Bi2Sr2Se5 in P-3m1, O_i center | the study of a defect (r2SCAN+rVV10, against HSE06's band edges) | defect formation energy for a midgap Fermi level, minimized over the allowed atomic chemical potentials 1.03 eV | midgap interstitial formation energy E_form relative to the elemental phase -0.94 eV
GaNi6Pr12 in Im-3 | r2SCAN meta-GGA | density 6.88 g cm⁻³ | energy relative to competing phases 1 meV per atom | DOS at the Fermi level 0.84 per eV per atom
CuV(PO4)2 in P-1 | r2SCAN+U+rVV10 | largest local moment 0.81 μB | magnetization 0.00 T | energy of the lowest non-ferromagnetic order relative to the ferromagnetic state -19 meV per magnetic atom
Al3Rh6Fe in P2_1/m | r2SCAN meta-GGA | rigidity modulus 90 GPa | Young's modulus 237 GPa
Ga6Sr4O12Te in I-43m | r2SCAN meta-GGA | bulk modulus K 80 GPa
Cd3BeSe4 in I-42m, (110) surface | r2SCAN+rVV10 | electron affinity Eea calculated with a semilocal XC functional 4.35 eV | semilocal ionisation potential IP = E_vac − EV 6.01 eV
NbInO3 in Fd-3m, (211) face | r2SCAN meta-GGA | surface energy σ 0.72 J m-2
Lu11Y12PdO48 in Cm, (110) face | r2SCAN meta-GGA | surface energy σ 1.10 J m-2
Mo2La5O12 in C2 | r2SCAN+U | average volume per atom 15.5 A^3/atom
VTa2Se6 in C2/m, spin polarisation off | r2SCAN+rVV10 | density 7.44 g cm⁻³ | atomization energy per atom 5.08 eV atom⁻¹ | DOS at the Fermi level 0.53 per eV per atom
CaFeReO6 in Pc | HSE06 hybrid DFT | calculated Eg (direct) 2.75 eV | density 5.80 g cm⁻³ | energy relative to competing phases 158 meV per atom
LiBeBO3 in P-1 | G₀W₀@r2SCAN | calculated fundamental band gap from G₀W₀ 9.90 eV